Calculated properties

- rhombohedral Sc₂Fe₃Ir in R-3m, Co_Fe defect, site fraction 1/12: EV93 N(E) within ~0.4 eV of E_F 0.767 states/eV per atom, electron spin polarization in an energy window around E_F -11.78 %, net spin magnetisation per cell 21.99 Bohr magnetons, max. atomic spin moment m_s 2.202 Bohr magnetons
- rhombohedral Mg₂WMoO₆ in R3, Ca_Mg defect (site 1 of 2), site fraction 1/8: optB88-vdW+U N(E) within ~0.4 eV of E_F 0.330 states/eV per atom, electron spin polarization in an energy window around E_F -80.19 %, net spin magnetisation per cell 7.987 Bohr magnetons, max. atomic spin moment m_s 2.508 Bohr magnetons
- Ni5GaSe8 in I-4m2, neutral Ni interstitial, 28-atom cell: DFT-LDA N(E) within ~0.4 eV of E_F 0.671 states/eV per atom
- CrB-type tantalum monoboride, substitutional vanadium on the Ta site, site fraction 1/14: r2SCAN+SOC N(E) within ~0.4 eV of E_F 0.204 states/eV per atom
- hexagonal Mg₃RuRh₂Sn₃ in P-62m, V_Mg⁰ defect, supercell size: 27 atoms: HSE06 hybrid DFT N(E) within ~0.4 eV of E_F 0.397 states/eV per atom
- rhombohedral Ca₃LaY₃Te₈ in R-3m: DFT (PBEsol) N(E) within ~0.4 eV of E_F 0.316 states/eV per atom
- tetragonal Ca₂ZrPd₉ in P4/mmm: DFT-LDA N(E) within ~0.4 eV of E_F 0.702 states/eV per atom
- tetragonal Y₂Co₃ZnGe₄ in P-4m2, V_Co⁰ defect (5-fold site), supercell size: 30 atoms: r2SCAN meta-GGA N(E) within ~0.4 eV of E_F 0.511 states/eV per atom, electron spin polarization in an energy window around E_F -10.33 %, net spin magnetisation per cell 4.05 Bohr magnetons, max. atomic spin moment m_s 1.663 Bohr magnetons
- orthorhombic La₂Rh₂Au in Cmmm: r2SCAN+D3(BJ) N(E) within ~0.4 eV of E_F 0.602 states/eV per atom
- 1T-HfTe2 in P-3m1: HSE06+D3(BJ) (remark: doubtful) N(E) within ~0.4 eV of E_F 0.130 states/eV per atom
- trigonal Ag₅Ge₂O₆ in P-31m: SG4 N(E) within ~0.4 eV of E_F 0.136 states/eV per atom
- rhombohedral Al₃B₄N₆As in R3m, P_N defect (site 1 of 6), dopant: P, 16.7%: HSE06 hybrid DFT N(E) within ~0.4 eV of E_F 0.021 states/eV per atom
- orthorhombic FeCoB in Ima2: MS-PBEl N(E) within ~0.4 eV of E_F 0.565 states/eV per atom, electron spin polarization in an energy window around E_F -41.92 %, max. atomic spin moment m_s 2.385 Bohr magnetons
- tetragonal Pt₂CuAl in P4/mmm: r2SCAN+D3(BJ)-ATM N(E) within ~0.4 eV of E_F 0.205 states/eV per atom
- hexagonal Y₃Ir₂RhZn₃ in P-62m, Pd_Ir defect, dopant: Pd, 25%: AM05 N(E) within ~0.4 eV of E_F 0.540 states/eV per atom
- tetragonal Ru₂Co₂PtAl₅ in P4mm, V_Al⁰ defect (site 2 of 5), supercell size: 40 atoms: DFT (PBEsol) N(E) within ~0.4 eV of E_F 0.585 states/eV per atom, max. atomic spin moment m_s 0.000 Bohr magnetons
- orthorhombic Ca₂Rh₄InGa₃ in C222, Ba_Ca defect, site fraction 1/6: DFT (PBEsol) N(E) within ~0.4 eV of E_F 0.421 states/eV per atom
- tetragonal LaSnBi₂ in P4/mmm: optB88-vdW N(E) within ~0.4 eV of E_F 0.653 states/eV per atom
- orthorhombic CaZn in Cmcm: DFT (PBEsol) N(E) within ~0.4 eV of E_F 0.775 states/eV per atom
- orthorhombic Ti₆CO₂ in Pnnm, Cᵢ⁰ defect, supercell size: 36 atoms: SOGGA (remark: doubtful: a label or description may not fit the structure that was computed) N(E) within ~0.4 eV of E_F 0.693 states/eV per atom
- tetragonal TiCo₂Al₂ in I4/mmm, Pb_Al defect, site fraction 1/10: AM05 N(E) within ~0.4 eV of E_F 0.955 states/eV per atom, electron spin polarization in an energy window around E_F -30.46 %, net spin magnetisation per cell 13.25 Bohr magnetons, max. atomic spin moment m_s 1.333 Bohr magnetons
- rhombohedral NbMo₇ in R-3m, Zr_Nb defect, site fraction 1/4: HISS N(E) within ~0.4 eV of E_F 0.369 states/eV per atom
- Ba2Au6Ge3 in P31m, neutral Ge-on-Au antisite (4-fold site), 33-atom cell: DFT (PBEsol) N(E) within ~0.4 eV of E_F 0.397 states/eV per atom
- famatinite-type Cu₃SbSe₄, Ti_Sb defect, site fraction 1/4: r2SCAN meta-GGA N(E) within ~0.4 eV of E_F 0.410 states/eV per atom
- hexagonal BaMo₃Te₃ in P6₃/m: r2SCAN meta-GGA N(E) within ~0.4 eV of E_F 0.522 states/eV per atom, G_H 29.91 GPa, Young's modulus (Voigt–Reuss–Hill average) 75.15 GPa, elastic stiffness constant C11 68.06 GPa, elastic stiffness constant C12 32.25 GPa, elastic stiffness constant C13 30.38 GPa
- HfZr2AlN in Cmcm: MS-PBEl N(E) within ~0.4 eV of E_F 0.549 states/eV per atom, ΔH_mix relative to Hf₃AlN (Cmcm) and Zr₃AlN (Cmcm) 2.855 meV per atom
- NbRuPt2 in P4/mmm: HSE12 N(E) within ~0.4 eV of E_F 0.425 states/eV per atom
- orthorhombic CaNb₃O₆ in Immm: DFT (PBEsol) N(E) within ~0.4 eV of E_F 0.399 states/eV per atom
- monoclinic Ta₂IrNiSi₄ in Pm: GAM N(E) within ~0.4 eV of E_F 0.367 states/eV per atom
- triclinic Ru₆Co₈CuAg in P1: HSE06 hybrid DFT N(E) within ~0.4 eV of E_F 0.466 states/eV per atom, electron spin polarization in an energy window around E_F -16.28 %, max. atomic spin moment m_s 2.188 Bohr magnetons
- purple plague (AuAl2) in Fm-3m, Mo substituting for Au, 12.5% Mo: HSE06 hybrid DFT N(E) within ~0.4 eV of E_F 0.272 states/eV per atom
- tetragonal Cu₃SbTe₄ in I-42m: r2SCAN meta-GGA N(E) within ~0.4 eV of E_F 0.353 states/eV per atom